DFT results

Task: estimate the hybrid DFT (HSE06) result for C on O's site in monoclinic HfO2 (P21/c) (charge -1, spin 1/2, on the O site with 4 Hf at a mean 2.20 Å, about C1 symmetry, nucleus: O with 3 Hf at 2.04 to 2.15 Å, 2.91 Å from the atom with the most spin) (remark: this charge is never the stable one).
Answer: PAW-sphere p spin population of the atom 0.019 electrons

Q: What does hybrid DFT (HSE06) give for a C substitutional on Si complexed with a vacant O site in α-quartz silicon dioxide (charge +1, spin 1/2, about C1 symmetry, nucleus: O with 1 C at 1.28 Å and 1 Si at 1.71 Å, 3.62 Å from the atom with the most spin) (remark: this charge is never the stable one)?
A: The PAW-sphere p spin population of the atom is 0.004 electrons.

Q: What does hybrid DFT (HSE06) give for Zr on Al's site in alpha-Al2O3 (R-3c) (charge -1, spin 1, about C3 symmetry, nucleus: O with 4 Al at 1.84 to 2.00 Å, 3.2 Å from the atom with the most spin, mean of 3 alike)?
A: The PAW-sphere p spin population of the atom is 0.004 electrons.

Task: estimate the hybrid DFT (HSE06) result for a Mn substitutional on Si in β-silicon nitride (charge -1, spin 2, about Cs symmetry, nucleus: N with 2 Si at 1.69 Å and 1 Mn at 1.89 Å, 1.89 Å from the atom with the most spin).
Answer: PAW-sphere p spin population of the atom 0.008 electrons

Q: What does hybrid DFT (HSE06) give for a Si substitutional on Zn complexed with a vacant Zn site in B4 zinc(II) oxide (charge +1, spin 1/2, about C1 symmetry, nucleus: O with 4 Zn at 1.97 to 1.98 Å, 3.01 Å from the atom with the most spin)?
A: The PAW-sphere p spin population of the atom is 0.026 electrons.